DFT results

ωB97M-V//ωB97X-D3(BJ) run on gaseous FeCl2(CO)2, name: dicarbonyldichloroiron finished: Fe 3d component of the MO emptied upon vertical ionization = 89 %, C 2p component of the MO emptied upon vertical ionization = 5 %, root-mean-square orbital radius r_rms of the electron removed by vertical ionization = 1.1 Å
r²SCAN+rVV10 run on pristine Cu(111), reaction HfCl4 → HfCl3* + Cl* at a full inhibitor layer of ethanol (bound by EtOH → C2H5O* + ½ H2; 4.7 per nm²), less one molecule per cell,, 1.48 nm² surface unit cell (remark: not checked against measurements; includes a rearrangement of the surface; the inhibitors move aside, over an unknown barrier) finished: activation barrier from the adsorbed state = 0.42 eV
rev-vdW-DF2 run on RhCl2 adsorbed on Rh(111) finished: nearest-neighbour distance from adsorbate Rh to surface Rh = 2.48 Å, smallest bond length between Cl of the adsorbate and Rh of the surface = 2.40 Å, maximum Rh–Cl bond distance in the adsorbate = 2.35 Å
scalar-relativistic CCSD(T) run on titanium–indium neutral-atom pair in isolation, lowest-energy electronic solution found, vs. two non-interacting atoms (remark: not checked against measurements) finished: interaction energy at a separation of 1.3 Å = 46.55 eV, interaction energy at a separation of 1.4 Å = 31.77 eV, interaction energy at a separation of 1.5 Å = 21.84 eV, interaction energy at a separation of 1.6 Å = 14.88 eV, interaction energy at a separation of 1.8 Å = 6.927 eV, interaction energy at a separation of 2 Å = 2.797 eV
r²SCAN+rVV10 run on hydroxylated α-Al₂O₃(0001) (15.3 nm⁻² bridging OH) with 0.7 nm⁻² of the OH exchanged for Br, surface unit cell of 1.37 nm² finished: q_Al from Bader analysis before modification, averaged over surface Al that will bond to 1 added Br = 2.60 e, average Bader charge on surface Al atoms with 1 added Br, after surface modification = 2.57 e, avg. Al-O back bond length, surface before modification, intact bonds, surface Al with 1 added Br = 1.889 Å, post-modification average Al–O back-bond distance (unbroken bonds) at surface Al sites with 1 added Br = 1.859 Å
rev-vdW-DF2 run on bond-breaking step that turns adsorbed C₂H₂ into adsorbed CHC plus hydrogen adatom on Hf/N-terminated HfN(100) (remark: not checked against measurements; the program warned about an electronic state) finished: energy of reaction with all species adsorbed separately = 0.04 eV
optB88-vdW//rev-vdW-DF2 run on reaction dmap* + CH3OH* → Hdmap* + CH3O* on Ni(111), Hdmap: 1-dimethylamino-2-propanol, dmap: 1-dimethylamino-2-propoxide (remark: not checked against measurements) finished: energy of reaction with all species adsorbed separately = 0.25 eV
transition-state theory on ωB97M-V//r²SCAN+rVV10 run on OH-terminated amorphous SiO₂ (4.1 OH nm⁻²), reaction O-H* + MoO2Cl2 → O-MoO2Cl* + HCl at a full inhibitor layer of dichlorodimethylsilane (bound by SiMe2Cl2 + H* → SiC2H6Cl* + HCl; 2.8 per nm²), less one molecule per cell,, 1.45 nm² slab cell, gas phase at 10 Pa (remark: not checked against measurements; one patch of a glass that a learned potential made; the slab has a lower form; with estimated vibrations) finished: base-10 logarithm of the per-site net rate in s⁻¹ at 250 °C, assuming no competing reactions = -3.0, base-10 logarithm of the per-site net rate in s⁻¹ at 400 °C, assuming no competing reactions = -2.5, base-10 logarithm of the per-site net rate in s⁻¹ at 550 °C, assuming no competing reactions = -2.1